At the DFT-r2SCAN level, a (101) film of LaOBr (ca. 14 Å thick, outermost lanthanum exchanged for bismuth) shows an electron affinity of 2.9 eV.
At the HSE06+D3(BJ) level, a sheet of ZrPtSe2Te2 (space group Cm) (2 layers) (remark: doubtful) shows an electron affinity of 4.8 eV.
At the HISS level, the (100) surface plane of BaS3 (space group #41) (film 3.4 angstroms in thickness) shows an electron affinity of 2.5 eV.
At the DFT-r2SCAN level, a (101) film of RbIF (about 8 Å thick (on the ordered crystal's own axes), with Cs for the outermost Rb) shows an electron affinity of 2.2 eV.
According to SG4, the (100) surface plane of YAuO (space group #129) (film 7.6 angstroms in thickness) has an electron affinity of 3.2 eV.
According to DFT-r2SCAN, the (11-20) surface plane of CaHgI2 (space group #166) (film 19.7 angstroms in thickness) has an electron affinity of 2.3 eV.
According to revTPSS, the (11-20) surface plane of Ba2AuO2I (space group #166) (film 8.7 angstroms in thickness) has an electron affinity of 1.4 eV.
At the DFT-HSE06 level, a (10-10) film of AlSiO3 (about 8 Å thick, orientation given in the ordered crystal's axes, with selenium in place of the outermost oxygen) shows an electron affinity of 2.3 eV.
According to r2SCAN+SOC, the (100) surface plane of CaPdBN (space group #129) (film 13.1 angstroms in thickness) has an electron affinity of 3.2 eV.
At the HSE06+D3(BJ) level, a sheet of Hf2ZrSnS8 (space group #6) (1 ML) shows an electron affinity of 5.4 eV.
According to DFT-r2SCAN, the (010) surface plane of NaAgF2 (space group #166) (film 9.8 angstroms in thickness) has an electron affinity of 3.3 eV.
According to DFT-HSE06, the (100) surface plane of Li2RaSiS4 (space group #121) (film 13.2 angstroms in thickness) has an electron affinity of 2.7 eV.
At the MS2 level, the (100) surface plane of Al5P2AsSb2 (space group #44) (film 6.1 angstroms in thickness) shows an electron affinity of 5.0 eV.
At the DFT-r2SCAN level, the (11-20) surface plane of rosiaite-type MnSb2O6 (film 5.2 angstroms in thickness) (remark: doubtful: the cell's symmetry or starting geometry may have kept it from a lower structure) shows an electron affinity of 6.0 eV.
At the DFT-PBEsol level, the (11-20) surface plane of InSnBr3 (space group #161) (film 15.9 angstroms in thickness) shows an electron affinity of 3.7 eV.
According to DFT-HSE06, neutral V_Si in a sheet of SiAsS (periodic cell with 36 atoms) has an electron affinity of 5.1 eV.
According to DFT (LDA), the (110) surface plane of CaCuAs (space group #109) (film 7.2 angstroms in thickness) has an electron affinity of 3.9 eV.
At the mTASK level, a sheet of NbSeSI2 (space group #2) (1 ML) shows an electron affinity of 3.2 eV.
According to rev-vdW-DF2, the (001) surface plane of Sr2OPo (space group #129) (film 9.5 angstroms in thickness) has an electron affinity of 2.5 eV.
According to DFT-PBEsol, the (11-20) surface of BaIrGaO6 (space group P312) (5.2 Å film) has an electron affinity of 5.1 eV.
According to r2SCAN+rVV10, the (10-11) surface plane of BaCaBiBr (space group #166) (film 4.5 angstroms in thickness) has an electron affinity of 2.5 eV.
According to DFT-PBEsol, the (11-20) surface plane of InBP2 (space group #160) (film 7.3 angstroms in thickness) has an electron affinity of 4.3 eV.
According to DFT-HSE06, the (11-20) surface of LiCrSe2 (space group R-3m) (14.6 Å film) has an electron affinity of 4.6 eV.
According to DFT-HSE06, the (010) surface plane of FeBi2SnO6 (space group #14) (film 9.0 angstroms in thickness) has an electron affinity of 3.0 eV.
According to DFT-PBEsol, the (100) surface plane of anti-B-sesquioxide-type Mg3N2 (space group #12) (film 15.3 angstroms in thickness) has an electron affinity of 3.5 eV.
According to DFT-r2SCAN, the (100) surface of RbLi2F3 (space group I4/mmm) (9.6 Å film) has an electron affinity of 0.5 eV.
At the HSE12 level, the (100) surface plane of H2MnOCl2 (space group #62) (film 8.9 angstroms in thickness) shows an electron affinity of 2.1 eV.
At the DFT-r2SCAN level, a sheet of BiSb3SeTe5 (remark: doubtful) shows an electron affinity of 4.1 eV.
At the DFT-r2SCAN level, the (001) surface plane of scheelite LuNbO4 (space group #88) (film 10.7 angstroms in thickness) shows an electron affinity of 3.6 eV.
According to DFT-HSE06, the (11-20) surface plane of NaLiBe2As2 (space group #164) (film 5.7 angstroms in thickness) has an electron affinity of 3.1 eV.
At the optPBE-vdW level, the (010) surface of Ga2AlBAs4 (space group Cm) (3.8 Å film) shows an electron affinity of 4.0 eV.
At the DFT-HSE06 level, the (010) surface of Cd4HgS4Se (space group Cm) (6.2 Å film) shows an electron affinity of 3.9 eV.